With r2SCAN+D3(BJ)+SOC, we obtain for a neutral Te vacancy in HgZn2Se2Te (P3m1) (24-atom supercell, referenced to the pure elements) (remark: doubtful: it includes the strain energy of another functional's geometry) a formation enthalpy of 1.97 eV.
With DFT-PBEsol, we obtain for a neutral Pd-on-Mg antisite in MgPd4In3 (I4/mmm) (32-atom cell, from the pure elements) a formation enthalpy of 0.95 eV.
Calculations on a neutral Te vacancy (site 3 of 5) in ordered GeS0.125Se0.25Te0.625 (P1) (48-atom supercell, referenced to the pure elements) with DFT-PBEsol yield a formation enthalpy of 2.34 eV.
With DFT (r2SCAN), we obtain for a neutral As-on-Pd antisite (next to 3 As, 8 Pd and 1 Pt) in PtPd8As2 (P-1) (33-atom cell, from the pure elements) a formation enthalpy of 0.22 eV.